Calculated properties

With DFT-HSE06, we obtain for a sulfur atom occupying an oxygen lattice site paired with hydrogen at an interstitial site (S_O–H_i) in quartz (SiO2) (P3221, trigonal) (charge 0, spin 1/2, about C1 symmetry, nucleus: O with 2 Si at 1.61 Å, 2.55 Å from the atom with the most spin) (remark: this charge is never the stable one) an isotropic ¹⁷O hyperfine coupling a of -17.3 MHz, an axial ¹⁷O hyperfine coupling b (A∥ = a + 2b) of -2.43 MHz, a quadrupole coupling eQVzz/h of ¹⁷O of -5.47 MHz, a field-gradient asymmetry η of 0.17, a net spin on the atom (in its Voronoi cell) of 0.015 electrons and a net s spin on the atom (in its PAW sphere) of 0.002 electrons.
With r2SCAN on HSE06 geometries, we obtain for a lanthanum atom occupying an aluminum lattice site paired with a silicon atom occupying an aluminum lattice site (La_Al–Si_Al) in α-Al2O3 (charge 0, spin 1/2, about C1 symmetry, nucleus: O with 1 Si at 1.72 Å and 3 Al at 1.92 to 2.09 Å, 1.72 Å from the atom with the most spin) (remark: this charge is never the stable one; in a test radical the isotropic part was over 25% off the all-electron value) an isotropic ¹⁷O hyperfine coupling a of -64.3 MHz and an axial ¹⁷O hyperfine coupling b (A∥ = a + 2b) of -6.47 MHz.
With PBEsol on HSE06 geometries, we obtain for a lanthanum atom occupying a hafnium lattice site (La_Hf) in o-HfO2 (Pca21, orthorhombic) (charge +1, spin 1, about C1 symmetry, nucleus: O with 1 O at 2.08 Å and 4 Hf at 2.20 to 2.30 Å, 6.36 Å from the atom with the most spin) (remark: a lower, rearranged state exists; the defect's images may have set the spin's place; the electron may be partly the host's own) an isotropic ¹⁷O hyperfine coupling a of -22.6 MHz, an axial ¹⁷O hyperfine coupling b (A∥ = a + 2b) of -27.0 MHz, a quadrupole coupling eQVzz/h of ¹⁷O of -4.97 MHz and a net spin on the atom (in its Voronoi cell) of 0.340 electrons.
With PBEsol on HSE06 geometries, we obtain for a lanthanum atom occupying a zirconium lattice site (La_Zr) in zircon-type ZrSiO4 (charge +1, spin 1, about C1 symmetry, nucleus: O with 1 Si at 1.68 Å, 1 Zr at 2.23 Å and 1 La at 2.60 Å, 5.15 Å from the atom with the most spin) (remark: the defect's images may have set the spin's place) an isotropic ¹⁷O hyperfine coupling a of -13.4 MHz, an axial ¹⁷O hyperfine coupling b (A∥ = a + 2b) of -24.3 MHz, a quadrupole coupling eQVzz/h of ¹⁷O of -4.26 MHz and a net spin on the atom (in its Voronoi cell) of 0.319 electrons.
Calculations on a magnesium atom occupying a gallium lattice site paired with a zinc atom occupying a gallium lattice site (Mg_Ga–Zn_Ga) in monoclinic Ga2O3 (charge 0, spin 1, on the Ga site with 4 O at a mean 1.84 Å and the Ga site with 6 O at a mean 2.00 Å, about C1 symmetry, nucleus: O with 3 Ga at 1.86 to 2.00 Å, 2.49 Å from the atom with the most spin) with DFT-HSE06 (remark: the ground state is unsure) yield an isotropic ¹⁷O hyperfine coupling a of -17.2 MHz, an axial ¹⁷O hyperfine coupling b (A∥ = a + 2b) of -12.0 MHz, a quadrupole coupling eQVzz/h of ¹⁷O of 3.29 MHz, a field-gradient asymmetry η of 0.07, a net spin on the atom (in its Voronoi cell) of 0.137 electrons and a net s spin on the atom (in its PAW sphere) of 0.005 electrons.
Calculations on a fluorine atom occupying an oxygen lattice site paired with a niobium atom occupying a zirconium lattice site (F_O–Nb_Zr) in monoclinic ZrO2 (P21/c, monoclinic) (charge 0, spin 1, on the O site with 3 Zr at a mean 2.09 Å, about C1 symmetry, nucleus: O with 3 Zr at 2.13 to 2.23 Å and 1 Nb at 2.20 Å, 2.2 Å from the atom with the most spin) with PBEsol on HSE06 geometries yield an isotropic ¹⁷O hyperfine coupling a of 1.99 MHz, an axial ¹⁷O hyperfine coupling b (A∥ = a + 2b) of -1.86 MHz, a quadrupole coupling eQVzz/h of ¹⁷O of -0.76 MHz and a net spin on the atom (in its Voronoi cell) of 0.069 electrons.
With DD-PBE0 on HSE06 geometries, we obtain for La on Hf's site next to a vacancy of O in HfZrO4 (Pc) (polar orthorhombic phase, Hf and Zr in alternate (001) planes, charge +2, spin 1/2, on the O site with 2 Hf and 1 Zr at a mean 2.11 Å, about C1 symmetry, nucleus: O with 2 Hf at 2.05 to 2.12 Å and 1 Zr at 2.16 Å, 2.68 Å from the atom with the most spin) (remark: the defect's images may have set the spin's place) an isotropic ¹⁷O hyperfine coupling a of -6.32 MHz, an axial ¹⁷O hyperfine coupling b (A∥ = a + 2b) of -7.71 MHz, a quadrupole coupling eQVzz/h of ¹⁷O of 0.88 MHz and a net spin on the atom (in its Voronoi cell) of 0.044 electrons.
With DD-PBE0 on HSE06 geometries, we obtain for a lanthanum atom occupying a hafnium lattice site paired with an oxygen-site vacancy (La_Hf–V_O) in tetragonal HfSiO4 (I41/amd, tetragonal) (charge +2, spin 1/2, about C1 symmetry, nucleus: O with 1 Si at 1.65 Å and 2 Hf at 2.16 to 2.28 Å, 2.28 Å from the atom with the most spin) (remark: the defect's images may have set the spin's place) an isotropic ¹⁷O hyperfine coupling a of -50.7 MHz, an axial ¹⁷O hyperfine coupling b (A∥ = a + 2b) of -50.4 MHz, a quadrupole coupling eQVzz/h of ¹⁷O of 3.73 MHz and a net spin on the atom (in its Voronoi cell) of 0.298 electrons.
Calculations on Tc on Ti's site in rutile TiO2 (P42/mnm) (charge +1, spin 1, about C2 symmetry, nucleus: O with 1 Tc at 1.90 Å and 2 Ti at 2.03 to 2.07 Å, 1.9 Å from the atom with the most spin, mean of 2 alike) with r2SCAN on HSE06 geometries (remark: in a test radical the isotropic part was over 25% off the all-electron value) yield an isotropic ¹⁷O hyperfine coupling a of -1.43 MHz and an axial ¹⁷O hyperfine coupling b (A∥ = a + 2b) of -6.03 MHz.